First-principles data

Compound & Space group & System & Method & Remark & Result \\
\hline
Cu2Al3 & P-3m1 & +1.6% biaxial strain in the (10-10) plane & r2SCAN & - & calculated bandgap energy 0.00 eV \\
InGa$_{3}$AsP$_{3}$ & Amm2, No. 38 & - & r2SCAN & - & shear modulus (VRH average) 46.89 GPa; Young's modulus E in the Hill approximation 117.0 GPa; ν$_{H}$ 0.248; empirically estimated Vickers hardness 7.080 GPa; v$_{L}$ (polycrystal) 5.517 km/s \\
Y$_{5}$NiSe$_{4}$ & I4/m, No. 87 & (001) in-plane biaxial strain of +1.6% & LDA & - & calculated bandgap energy 0.00 eV \\
LiCdSeH & R$\bar{3}$m, No. 166 & constrained to the LiZnSeH lattice & PBEsol+D3(BJ) & doubtful: it relaxed to a cell whose proportions differ from the given one's by over 8% & calculated direct band gap 1.632 eV \\
Hf$_{2}$CrSi$_{2}$ & C2/m, No. 12 & ferromagnetically ordered & r2SCAN & - & cell length a 10.14 Å; b-axis lattice constant 3.832 Å; lattice parameter c 9.475 Å; crystal density 9.528 g/cm3; mean nearest-neighbour distance 2.498 Å; β (conventional cell) 118.2 ° \\
Ag4Ge & P4/nbm & - & r2SCAN & - & 589 nm reflectivity 66.99 %; 193 nm extinction coefficient 1.491 \\
MgMnRu$_{2}$ & R$\bar{3}$m, No. 166 & (0001) in-plane biaxial strain of -1.5% & PBEsol & - & average volume per atom 13.1 Å^3/atom \\
Ag$_{8}$Sn & I4/mmm, No. 139 & - & LAK & doubtful: it includes the strain energy of another functional's geometry & E$_{f}$ 0.10 eV per atom \\
HgAl$_{2}$Te$_{4}$ & P$\bar{4}$2m, No. 111 & - & PBEsol & - & elastic constant C$_{33}$ 44.23 GPa; elastic constant C$_{44}$ 19.57 GPa; ν$_{H}$ 0.290; v$_{L}$ (polycrystal) 3.112 km/s; transverse wave speed c$_{T}$ in a polycrystalline solid 1.692 km/s; Debye temperature from elastic constants 177.5 K \\
Zr3PbC & Cmcm & +0.8% biaxial strain in the (010) plane & PET-OMat-S (machine-learned potential) & - & average volume per atom 19.7 Å^3/atom \\
Mg$_{2}$GaO$_{4}$ & I4/mmm, No. 139 & constrained to the Mg$_{2}$AlO$_{4}$ lattice & PBEsol & - & calculated bandgap energy 0.00 eV \\
IrCuN$_{4}$ & Cmmm, No. 65 & - & HSE06 & - & calculated bandgap energy 0.00 eV \\